Task: estimate the r2SCAN meta-GGA result for α-dysprosium(III) sulfide.
Answer: nearest-neighbour Dy–S distance 2.74 Å

Task: estimate the r2SCAN meta-GGA result for triclinic CaPF7 (P-1).
Answer: nearest-neighbour P–F distance 1.58 Å and nearest-neighbour Ca–F distance 2.27 Å

Task: estimate the r2SCAN+rVV10 result for orthorhombic RuOF2 (Immm).
Answer: nearest-neighbour Ru–O distance 1.82 Å and nearest-neighbour Ru–F distance 2.02 Å

Task: estimate the r2SCAN+rVV10 result for monoclinic CdPb2O2Cl2 (C2/m).
Answer: nearest-neighbour Cd–O distance 2.15 Å, nearest-neighbour Pb–O distance 2.30 Å and nearest-neighbour Cd–Cl distance 2.73 Å

Q: What does r2SCAN meta-GGA give for orthorhombic Ba4CaCu2O9C (Amm2) (remark: Its Cu is formally divalent, but has no moment here. Opposed spins weren't tried, and may lie lower and have a far wider gap, so this state and its values may be false)?
A: The nearest-neighbour C–O distance is 1.29 Å, the nearest-neighbour Cu–O distance is 1.79 Å, the nearest-neighbour Ca–O distance is 2.21 Å and the nearest-neighbour Ba–O distance is 2.77 Å.

Q: What does r2SCAN meta-GGA give for monoclinic ReLi5O6 (C2/m)?
A: The nearest-neighbour Re–O distance is 1.87 Å and the nearest-neighbour Li–O distance is 2.03 Å.

Q: What does r2SCAN meta-GGA give for hexagonal GaCoLa3S7 (P63)?
A: The nearest-neighbour Ga–S distance is 2.23 Å, the nearest-neighbour Co–S distance is 2.49 Å and the nearest-neighbour La–S distance is 2.89 Å.

Q: What does r2SCAN+rVV10 give for β-K2SO4-type rubidium tetrabromozincate?
A: The nearest-neighbour Zn–Br distance is 2.39 Å and the nearest-neighbour Rb–Br distance is 3.40 Å.